{"compound": "A15 PtMo3", "space_group": "Pm-3n, cubic", "method": "r²SCAN", "formation energy [eV/atom]": -0.1}
{"compound": "GaV4GeC2", "space_group": "P-6m2, hexagonal", "method": "r²SCAN", "formation energy [eV/atom]": -0.6}
{"compound": "NiCo2Y2B6", "space_group": "Cmmm, orthorhombic", "method": "r²SCAN", "formation energy [eV/atom]": -0.6}
{"compound": "BaBS3", "space_group": "P1, triclinic", "method": "r²SCAN+rVV10", "formation energy [eV/atom]": -1.3}
{"compound": "Tl4HgCs", "space_group": "Pmma, orthorhombic", "method": "r²SCAN", "formation energy [eV/atom]": -0.1}
{"compound": "Cd2SeS", "space_group": "P3m1", "method": "r²SCAN+rVV10", "formation energy [eV/atom]": -0.7}
{"compound": "Cd4SeS3", "space_group": "Pmn21", "method": "HSEsol", "formation energy [eV/atom]": -0.8}
{"compound": "Ti8O13", "space_group": "P-1", "method": "r²SCAN", "formation energy [eV/atom]": -3.1}
{"compound": "LaTc2Ge2", "space_group": "C2/m", "method": "r²SCAN", "formation energy [eV/atom]": -0.6}
{"compound": "Ti3MgO", "space_group": "Cmcm, orthorhombic", "method": "r²SCAN", "formation energy [eV/atom]": -1.1}
{"compound": "laitakarite (Bi4Se3)", "method": "r²SCAN+rVV10", "formation energy [eV/atom]": -0.3}
{"compound": "Pd5Te", "space_group": "C2/m", "method": "r²SCAN+rVV10", "formation energy [eV/atom]": -0.2}
{"compound": "Au3Si", "space_group": "R-3m", "system": "no spin", "method": "r²SCAN", "formation energy [eV/atom]": 0.1}
{"compound": "AlAgLi2", "space_group": "F-43m, cubic", "method": "r²SCAN", "formation energy [eV/atom]": -0.2}
{"compound": "VMg6O8", "space_group": "I4/mmm, tetragonal", "method": "r²SCAN+U", "formation energy [eV/atom]": -2.9}
{"compound": "Sn2Ga2Na", "space_group": "I4/mmm, tetragonal", "method": "r²SCAN+rVV10", "formation energy [eV/atom]": -0.1}